DFT results

RbSbTe2 (R-3m), neutral interstitial fluorine, calculated in a cell of 28 atoms by r2SCAN → largest shift of a host atom 0.130 Å
Ti3GeN (Cmcm), neutral interstitial nitrogen, calculated in a cell of 30 atoms by r2SCAN → largest shift of a host atom 0.429 Å